First-principles data

[GGA-PBE] Ni3AgCu2Sn2 in Pmm2, orthorhombic, +2.4% isotropic strain within the (001) plane: density of states within about 0.2 eV of the Fermi level = 0.588 states/eV per atom, energy relative to the unstrained cell = 7.629 meV/atom, mean in-plane stress, positive in tension = 3.393 GPa
[WC] CoAuSb4 in C2/m, monoclinic: density of states within about 0.2 eV of the Fermi level = 0.580 states/eV per atom
[PW91] NbMoS4, two-dimensional crystal: density of states within about 0.2 eV of the Fermi level = 0.487 states/eV per atom
[GGA-PBE] Zr6GaSn in P-6m2, hexagonal, -3% biaxial (0001) strain at constant perpendicular cell length (remark: doubtful: the average over energy may be far from the value at the Fermi level itself, and can even change the other way): density of states within about 0.2 eV of the Fermi level = 0.606 states/eV per atom
[LDA] Co2P in Fm-3m, cubic, +2.25% isotropic strain within the (001) plane: density of states within about 0.2 eV of the Fermi level = 0.555 states/eV per atom, mean Fermi velocity = 4.619 10⁵ m/s, energy relative to the unstrained cell = 18.00 meV/atom, mean in-plane stress, positive in tension = 11.28 GPa
[r²SCAN] ZrVN2 in P4/mmm, tetragonal, fixed ZrNbN2 cell: density of states within about 0.2 eV of the Fermi level = 0.427 states/eV per atom
[rev-vdW-DF2] GaCCl in P-3m1 (remark: doubtful): density of states within about 0.2 eV of the Fermi level = 0.122 states/eV per atom
[GGA-PBE] AuAg2Pd2 in Aea2, orthorhombic: density of states within about 0.2 eV of the Fermi level = 0.423 states/eV per atom